* BaTaPO2 (P4/mmm): SevenNet-l3i5 (machine-learned potential) shear modulus (Hill average) 77.89 GPa, Young's modulus (Hill average) 197.8 GPa, elastic constant C11 288.0 GPa, elastic constant C12 116.0 GPa, elastic constant C13 50.36 GPa, elastic constant C33 283.6 GPa
* CoIn2TiO6 (P-6m2): PET-OMat-S (machine-learned potential) shear modulus (Hill average) 51.52 GPa, Young's modulus (Hill average) 138.1 GPa, elastic constant C11 226.8 GPa, elastic constant C12 142.0 GPa, elastic constant C13 100.5 GPa, elastic constant C33 179.8 GPa
* wurtzite indium arsenide: MACE-MPA-0+D3(BJ) (machine-learned potential) shear modulus (Hill average) 22.02 GPa, Young's modulus (Hill average) 58.61 GPa, elastic constant C11 87.58 GPa, elastic constant C12 50.25 GPa, elastic constant C13 32.82 GPa, elastic constant C33 112.0 GPa; vs lab value: InAs (F-43m): shear modulus 28 GPa, Young's modulus 76 GPa (polycrystal)
* VMnZn6 (P4/mmm, #123): MACE-MPA-0 (machine-learned potential) shear modulus (Hill average) 53.84 GPa, Young's modulus (Hill average) 137.7 GPa, elastic constant C11 146.7 GPa, elastic constant C12 81.81 GPa, elastic constant C13 84.09 GPa, elastic constant C33 138.6 GPa